Simulation summary

[HSE06 on r²SCAN+rVV10 geometries] (Zn, Ti) co-doped layered hexagonal AlN with 16.7% Zn and 16.7% Ti on the cation sites, layers held flat, wz (0001) in-plane lattice, ε∥ = -2%, 1 SQS, Al32Zn8Ti8N48 (remark: not checked against measurements): total energy relative to the wurtzite-structure film = 481.4 meV per formula unit
[DFT-LDA] layered hexagonal AlN held planar, containing substitutional oxygen on 6.25% of anion sites compensated by vacancies on 2.08% of cation sites, clamped to the wurtzite phase's (0001) plane at 0% biaxial strain, Al47N45O3 cell (remark: not checked against measurements): total energy relative to the wurtzite-structure film = 372.4 meV per formula unit
[r²SCAN+rVV10] (Zn, Ti) co-doped layered hexagonal GaN with 8.33% Zn and 8.33% Ti on the cation sites, layers held flat, wz (0001) in-plane lattice, ε∥ = +2%, 1 SQS, Ga40Zn4Ti4N48 (remark: not checked against measurements): total energy relative to the wurtzite-structure film = 371.0 meV per formula unit
[HSE06 on r²SCAN+rVV10 geometries] (Mg, Hf) co-doped layered hexagonal AlN with 8.33% Mg and 8.33% Hf on the cation sites, layers held flat, wz (0001) in-plane lattice, ε∥ = +3%, 1 SQS, Al40Mg4Hf4N48 (remark: not checked against measurements): total energy relative to the wurtzite-structure film = 134.7 meV per formula unit
[r2SCAN meta-GGA] yttrium-doped AlN, hexagonal BN-like polymorph with planarity enforced, 8.33% cation-site doping, wz (0001) in-plane lattice, ε∥ = -1%, 1 SQS, Al44Y4N48 (remark: not checked against measurements): total energy relative to the wurtzite-structure film = 486.8 meV per formula unit
[r²SCAN+rVV10] layered hexagonal Al0.75Sc0.25N held planar, containing substitutional oxygen on 6.25% of anion sites compensated by vacancies on 2.08% of cation sites, wz (0001) in-plane lattice, ε∥ = +3%, 1 SQS, Al35Sc12N45O3 (remark: not checked against measurements): total energy relative to the wurtzite-structure film = 108.7 meV per formula unit
[DFT-LDA] lutetium-doped GaN, hexagonal BN-like polymorph with planarity enforced, 33.3% cation-site doping, wz (0001) in-plane lattice, ε∥ = +2%, 1 SQS, Ga32Lu16N48 (remark: not checked against measurements): total energy relative to the wurtzite-structure film = 240.5 meV per formula unit
[r²SCAN+rVV10] (Zn, Ti) co-doped layered hexagonal AlN with 8.33% Zn and 8.33% Ti on the cation sites, layers held flat, wz (0001) in-plane lattice, ε∥ = 0%, 1 SQS, Al40Zn4Ti4N48 (remark: not checked against measurements): total energy relative to the wurtzite-structure film = 355.3 meV per formula unit
[DFT (PBEsol)] (Mg, Hf) co-doped layered hexagonal GaN with 16.7% Mg and 16.7% Hf on the cation sites, layers held flat, wz (0001) in-plane lattice, ε∥ = -2%, 1 SQS, Ga32Mg8Hf8N48 (remark: not checked against measurements): total energy relative to the wurtzite-structure film = 438.7 meV per formula unit
[DFT (PBEsol)] (Mg, Si) co-doped layered hexagonal GaN with 16.7% Mg and 16.7% Si on the cation sites, layers held flat, wz (0001) in-plane lattice, ε∥ = -2%, 1 SQS, Ga32Mg8Si8N48 (remark: not checked against measurements): total energy relative to the wurtzite-structure film = 591.5 meV per formula unit
[HSE06 on r²SCAN+rVV10 geometries] calcium-doped ZnO, hexagonal BN-like polymorph with planarity enforced, 8.33% cation-site doping, wz (0001) in-plane lattice, ε∥ = -2%, 1 SQS, Zn44Ca4O48 (remark: not checked against measurements): total energy relative to the wurtzite-structure film = 329.6 meV per formula unit
[r²SCAN+rVV10] layered hexagonal (held flat) AlN with Ca on 16.7% of the cation sites and Zr on 16.7% of the cation sites, clamped to the wurtzite phase's (0001) plane at +1% biaxial strain, one quasi-random Al32Ca8Zr8N48 cell (remark: not checked against measurements): total energy relative to the wurtzite-structure film = 250.1 meV per formula unit